First-principles data

* W_Mo defect in freestanding single-layer 2H-MoS2 at −2% biaxial strain: rev-vdW-DF2 lowest-energy charge state for a mid-gap Fermi level 0.00 e
* Mo_W defect in freestanding single-layer 2H-WS2 at −2% biaxial strain: r²SCAN+rVV10 lowest-energy charge state for a mid-gap Fermi level 0.00 e